Simulation summary

r²SCAN on HSE06 geometries gives the nickel interstitial complexed with a substitutional selenium impurity (Ni_i–Se_Si) in diamond cubic silicon (charge +1, spin 1/2, about Cs symmetry, nucleus: Si with 1 Ni at 2.31 Å, 3 Si at 2.34 to 2.36 Å and 1 Se at 2.68 Å, 4.21 Å from the atom with the most spin, mean of 2 alike) (remark: probably depends on the cell's size; the isotropic part lacks core polarization) an isotropic HFCC of ²⁹Si of -21.3 MHz and a ²⁹Si dipolar hyperfine coupling T (A∥ = a_iso + 2T) of -10.5 MHz.